WCu2In [P4/mmm] by PET-MAD-S 1.6 (machine-learned potential) -> enthalpy of formation 0.37 eV atom⁻¹
Li2PbF6 [P-31m] by GGA-PBEsol -> enthalpy of formation -2.42 eV atom⁻¹
LiCu2AsS4 [I-42m] by GGA-PBEsol -> enthalpy of formation -0.45 eV atom⁻¹
Cd2HgZnS4 [R3m] by PET-OMat-S (machine-learned potential) -> enthalpy of formation -0.53 eV atom⁻¹
Sr2ZrAlO6 [Fm-3m] by GGA-PBEsol -> enthalpy of formation -3.06 eV atom⁻¹
NbWSiP [Imm2] by TM -> enthalpy of formation -0.61 eV atom⁻¹
BaGaSiF [P4/nmm] by r2SCAN meta-GGA -> enthalpy of formation -1.75 eV atom⁻¹
Ba2Ag2In [Immm] by GGA-PBEsol -> enthalpy of formation -0.34 eV atom⁻¹
Ti3TaSi2 [Cmmm] by GGA-PBEsol -> enthalpy of formation -0.58 eV atom⁻¹
RhPt [Pm-3m] by MS-PBEl -> enthalpy of formation 0.22 eV atom⁻¹
Ti2Al2CN [Imm2] by r2SCAN meta-GGA -> enthalpy of formation -0.65 eV atom⁻¹
Cs2Au2Se3S [Amm2] by r2SCAN meta-GGA -> enthalpy of formation -0.73 eV atom⁻¹
Pb2Nb2O7 [Cmc21] by SevenNet-0 (machine-learned potential) -> enthalpy of formation -2.13 eV atom⁻¹
LiBiTi2O6 [Pmm2] by HSE06 hybrid DFT -> enthalpy of formation -2.54 eV atom⁻¹
SrRu2SiP [I4mm] by revTPSS -> enthalpy of formation -0.78 eV atom⁻¹
V2Ru3Cu [P4/mmm] by r2SCAN+rVV10 -> enthalpy of formation -0.23 eV atom⁻¹
Ca3Ta2O8 [R-3m] by MACE-MPA-0 (machine-learned potential) -> enthalpy of formation -3.12 eV atom⁻¹
Be2SnSiP4 [I-4] by MACE-MPA-0 (machine-learned potential) -> enthalpy of formation -0.31 eV atom⁻¹
Cs2Li4BiSb [Pmm2] by r2SCAN+D3(BJ) -> enthalpy of formation -0.67 eV atom⁻¹
InAl5As4Bi2 [P3m1] by LAK (remark: doubtful: it includes the strain energy of another functional's geometry) -> enthalpy of formation -0.25 eV atom⁻¹
NbW2Pd3 [P4/mmm] by PBEsol+SOC (remark: doubtful: it includes the strain energy of another functional's geometry) -> enthalpy of formation -0.06 eV atom⁻¹
Ti2Si3 [Fdd2] by PET-OMAD-S (machine-learned potential) -> enthalpy of formation -0.64 eV atom⁻¹
InPt2Te3 [P-3m1] by DFT-LDA (remark: doubtful: it includes the strain energy of another functional's geometry) -> enthalpy of formation -0.20 eV atom⁻¹
Cd5S2SeTe2 [I-4m2] by HSE06 hybrid DFT (remark: doubtful: it includes the strain energy of another functional's geometry) -> enthalpy of formation -0.68 eV atom⁻¹